Simulation summary

With HSE06, we obtain for a neutral Cu-site vacancy (site 1 of 2) in AuCu3 (space group No. 139) (supercell of 32 atoms) a density of states within about 0.4 eV of the Fermi level of 0.239 states/eV per atom.

Calculations on Cd substituting for Cu in TiCoPtCu (space group No. 47) (1/8 substitution) with PBEsol yield a density of states within about 0.4 eV of the Fermi level of 0.565 states/eV per atom.

Calculations on Ti4CdCu (space group No. 65) with PBEsol yield a density of states within about 0.4 eV of the Fermi level of 0.925 states/eV per atom.

Calculations on TaW7 (space group No. 123) with r2SCAN yield a density of states within about 0.4 eV of the Fermi level of 0.363 states/eV per atom.

With r2SCAN, we obtain for YAgAl (space group No. 189) a density of states within about 0.4 eV of the Fermi level of 0.540 states/eV per atom.

With LDA+SOC, we obtain for CaRuO3 (space group P6322) a density of states within about 0.4 eV of the Fermi level of 0.563 states/eV per atom.

With optB86b-vdW, we obtain for CaIr2Al9 (space group P6/mmm) a density of states within about 0.4 eV of the Fermi level of 0.204 states/eV per atom.

With r2SCAN-L, we obtain for rock-salt GaTe (space group Fm-3m) a density of states within about 0.4 eV of the Fermi level of 0.406 states/eV per atom.

With r2SCAN+D3(BJ), we obtain for D024 TiPd3 (space group P63/mmc) (remark: doubtful: the average over energy may be far from the value at the Fermi level itself, and can even change the other way) a density of states within about 0.4 eV of the Fermi level of 0.441 states/eV per atom.

Calculations on famatinite Cu3SbS4 (space group No. 121) with AM05 (remark: doubtful: the average over energy may be far from the value at the Fermi level itself, and can even change the other way) yield a density of states within about 0.4 eV of the Fermi level of 0.287 states/eV per atom.

Calculations on Zn substituting for Nb in cubic perovskite BaNbO3 (1/8 substitution) with r2SCAN-L (remark: doubtful) yield a density of states within about 0.4 eV of the Fermi level of 0.293 states/eV per atom.

Calculations on RbPtF6 (space group No. 166) with PBEsol yield a density of states within about 0.4 eV of the Fermi level of 0.955 states/eV per atom.

With r2SCAN+SOC, we obtain for a neutral C-site vacancy (site 2 of 2) in Hf7C3 (space group No. 166) (supercell of 30 atoms) a density of states within about 0.4 eV of the Fermi level of 0.605 states/eV per atom.

With revTPSS, we obtain for RhPtSi (space group F-43m) a density of states within about 0.4 eV of the Fermi level of 0.325 states/eV per atom.

With HSE12s, we obtain for Mn substituting for Cr in CrPt2Pd (space group No. 123) (1/8 substitution) a density of states within about 0.4 eV of the Fermi level of 0.575 states/eV per atom, a spin polarisation near the Fermi level of 33.90 % and a largest spin moment on one atom of 4.558 μB.

With r2SCAN+SOC, we obtain for N substituting for P in ordered Sc3PTe1.5S0.5 (space group No. 2) (1/6 substitution) a density of states within about 0.4 eV of the Fermi level of 0.422 states/eV per atom.

With PBEsol, we obtain for a neutral Bi-on-Pt antisite (11-fold site) in Pt5SiBi (space group P4/mmm) (28-atom cell) a density of states within about 0.4 eV of the Fermi level of 0.451 states/eV per atom.

Calculations on VSe2 (space group No. 63) with LDA yield a density of states within about 0.4 eV of the Fermi level of 0.515 states/eV per atom, a spin polarisation near the Fermi level of -23.88 % and a largest spin moment on one atom of 0.948 μB.

Calculations on a neutral B-on-Ni antisite in Hf3Rh3Ni2B (space group No. 189) (supercell of 27 atoms) with r2SCAN yield a density of states within about 0.4 eV of the Fermi level of 0.366 states/eV per atom.

Calculations on B2 RuAl with PBEsol yield a density of states within about 0.4 eV of the Fermi level of 0.762 states/eV per atom.

With BLYP, we obtain for RuWNiCuAl4 (space group No. 42) a density of states within about 0.4 eV of the Fermi level of 0.354 states/eV per atom.

Calculations on Cu substituting for Ni (next to 4 Mn, 4 Ni and 4 Pt) in Mn2FePt3Ni6 (space group No. 123) (1/24 substitution) with SOGGA yield a density of states within about 0.4 eV of the Fermi level of 0.909 states/eV per atom, a spin polarisation near the Fermi level of -6.95 %, a net spin moment of the cell of 57.55 μB and a largest spin moment on one atom of 3.397 μB.

With vdW-DF-cx, we obtain for Hf substituting for Zr (15-fold site) in Zr3IrN (space group No. 63) (1/18 substitution) a density of states within about 0.4 eV of the Fermi level of 0.610 states/eV per atom.

Calculations on a neutral La vacancy in La2Mn3ZnGe4 (space group P-4m2) (30-atom cell) with PBEsol yield a density of states within about 0.4 eV of the Fermi level of 0.607 states/eV per atom, a spin polarisation near the Fermi level of -22.20 %, a net spin moment of the cell of 22.64 μB and a largest spin moment on one atom of 3.253 μB.

With GAM, we obtain for a neutral N-site vacancy in Sc8C3N (space group No. 166) (supercell of 48 atoms) a density of states within about 0.4 eV of the Fermi level of 0.666 states/eV per atom.

With r2SCAN, we obtain for Be substituting for Cu (site 1 of 2) in Cu3AsSe4 (space group No. 121) (1/12 substitution) a density of states within about 0.4 eV of the Fermi level of 0.372 states/eV per atom.

Calculations on Mn substituting for Pt in PtAu2Zn (space group No. 119) (1/8 substitution) with PBEsol yield a density of states within about 0.4 eV of the Fermi level of 0.307 states/eV per atom, a spin polarisation near the Fermi level of -14.64 %, a net spin moment of the cell of 4.128 μB and a largest spin moment on one atom of 3.943 μB.

With PBEsol, we obtain for Pd substituting for Sb in rhombohedral Sb (space group R-3m) (1 in 32) a density of states within about 0.4 eV of the Fermi level of 0.374 states/eV per atom.

With r2SCAN, we obtain for a neutral Zn-site vacancy (site 1 of 3) in MgAu6Zn5 (space group No. 12) (supercell of 24 atoms) (remark: doubtful) a density of states within about 0.4 eV of the Fermi level of 0.235 states/eV per atom.

With r2SCAN, we obtain for Li substituting for Cu in ZrCuGaGe (space group No. 129) (1/8 substitution) a density of states within about 0.4 eV of the Fermi level of 0.462 states/eV per atom.

With HSE06, we obtain for AlB3PAs3 (space group No. 6) a density of states within about 0.4 eV of the Fermi level of 0.008 states/eV per atom.

Calculations on ordered CaNi2P0.5As1.5 (space group No. 21) with HSE06 yield a density of states within about 0.4 eV of the Fermi level of 0.423 states/eV per atom.